r2SCAN gives a neutral selenium antisite on the sulfur site (next to 3 Be and 1 Mg) in BeMg2S2Se in P3m1, No. 156 (24-atom supercell, referenced to the pure elements) a defect formation energy of 0.13 eV. r2SCAN predicts that TiNb2N3 in Cmcm has a lattice constant a of 2.963 Å, a lattice constant b of 15.37 Å and a lattice constant c of 5.422 Å. PET-OMat-S (machine-learned potential) gives ZnNi3O4 in Pm-3m, No. 221 (remark: not the ground state) a bulk modulus of 189 GPa. r²SCAN+D3(BJ) predicts that Sb2STe2 in R3m, No. 160 (remark: doubtful: it includes the strain energy of another functional's geometry) has an energy of formation of -0.15 eV per atom. rev-vdW-DF2 predicts that a two-dimensional crystal of SiH in P-3m1, No. 164 (1L nanosheet) has an electron affinity of 3.09 eV. r2SCAN predicts that a neutral As interstitial in BaTi2As2O in P4/mmm (24-atom cell, from the pure elements) (remark: doubtful: it includes the strain energy of another functional's geometry) has a defect formation energy of 1.70 eV. PBE+D4 gives a (11-20) slab of B2AsSb in R3m, No. 160 (film thickness 3.5 Å) a surface energy of 1.19 J/m². LDA predicts that a (1 0 0) slab of Hg2ZnSeTe2 in Imm2, No. 44 (film thickness 6.6 Å) has a surface energy of 0.37 J/m².